Q: What does r²SCAN give for a complex of the O vacancy and Ba substituting for Hf in monoclinic hafnium(IV) oxide?
A: The metastable transition level above valence band (+1/0) is 0.10 eV.

Task: estimate the r²SCAN result for a complex of Sc substituting for Zr and Ga substituting for Zr in monoclinic zirconium(IV) oxide (P21/c) (remark: the host may rearrange around Ga_Zr–Sc_Zr(0)).
Answer: metastable transition level above valence band (0/-1) 1.01 eV